Simulation summary

## gas-phase dissociative ionization e⁻ + SnF(dmamp) → SnF⁺ + dmamp + 2 e⁻, dmamp: 1-dimethylamino-2-methyl-2-propoxo
ωB97M-V//ωB97X-D3(BJ) results
remark: not checked against measurements
thermodynamic threshold (T = 0 K): 11.56 eV

## a 4-layer stack of WSe2 in AbA CaC AbA BcB stacking, sites lettered from the bottom, anions in capitals
r²SCAN+rVV10 results
remark: not checked against measurements
layer-projected weight of the conduction band minimum (CBM) on layer 1 from the bottom: 16 %
layer-projected weight of the conduction band minimum (CBM) on layer 2 from the bottom: 46 %
layer-projected weight of the conduction band minimum (CBM) on layer 3 from the bottom: 30 %
layer-projected weight of the conduction band minimum (CBM) on layer 4 from the bottom: 8 %

## amorphous InGaZnO4 of low density (4.75 g/cm³), O atom (neighbours Ga at 1.86 Å (which has 4 O), In at 2.13 Å (5 O), In at 2.24 Å (5 O), In at 2.25 Å (5 O); 2.49 Å from the defect) at an O vacancy holding two H (charge 0; as two H on metals; the missing O was bonded to 2 In and 1 Ga; nearest metals Ga at 1.7 Å, In at 2.0 Å, In at 2.4 Å, Ga at 3.3 Å and Zn at 3.8 Å)
r²SCAN ΔSCF results
remark: not checked against measurements; a learned potential made the glass
O 1s chemical shift in binding energy, referenced to the average of all O sites in the defect-free film: 0.00 eV

## the aqueous cleavage of the Si-N bond of SiH2(NH2)-NHSiH3 (a cluster model of hydrogen-rich nitride or polysilazane) by acid hydrolysis with H3O⁺, 3 further explicit waters, etchant at 1 mol/L, associative path
ωB97M-V/C-PCM//B3LYP-D4 results
remark: this method missed its lab check; in ωB97M-V/SMD it lies below a neighboring minimum, so is no barrier from that side
G_rel of the 2nd TS (H transfer, 25 °C, reference: reactants at infinite separation): -12.8 kJ/mol

## the aqueous cleavage of the Si-N bond of Si(NH2)2F-NHSiH3 (a cluster model of silicon nitride) by H3PO4, 6 further explicit waters, etchant at 1 mol/L, associative path
ωB97M-V/C-PCM//B3LYP-D4 results
remark: this method missed its lab check; the change with temperature is unreliable; probably overstates the barrier, as another protonated group would leave first; ωB97M-V's Si-N barriers are far below those from measured etch rates
common logarithm of the transition-state theory (TST) rate per bond per second in 1 molar etchant at 80 °C: 7.2
common logarithm of the transition-state theory (TST) rate per bond per second in 1 molar etchant at 160 °C: 8.3

## isolated MgO(110) slab of 10 cation planes built from the B1 (Fm-3m) phase, 2 by 2 cell, each surface having taken up 2 NH3 for every 50 Å²
r²SCAN+rVV10 results
remark: not checked against measurements; sensitive to the arrangement of H
abs(E_vac(top face) − E_vac(bottom face)): 0.01 eV
change in ionization potential relative to the bare film (from the bulk VBM, averaged over both surfaces): -0.04 eV

## bare α-Al2O3(0001), top Al atom (originally bonded to 3 O) carrying 2 Me2amd (the surface has 2 H on its O atoms; Me2amd = N,N'-dimethylacetamidinate), 1.37 nm² cell
r²SCAN+rVV10 results
atomic charge of Al from Bader analysis: 2.57 e
net Bader charge of all ligands: -1.65 e
outward displacement of the Al atom: 1.08 Å
bond length from the Al atom to its nearest bonded surface atom: 1.79 Å
N_b(Al–surface), remaining: 3

## monoclinic HfO2 (P21/c), Te on O's site, on the O site with 4 Hf neighbours at a mean 2.20 Å, net spin 0 μB at charge +4 and 1 μB at charge +3
HSE06 results
remark: it has rearranged away from the named sites; one charge is never the lowest (negative U); an unsure charge correction; the host also self-traps holes; such energies were too low in their lab check
vertical emission energy for radiative capture of a hole by the defect in charge state +3: 1.34 eV
vertical absorption energy for exciting a valence band electron to the defect at charge +4: 4.35 eV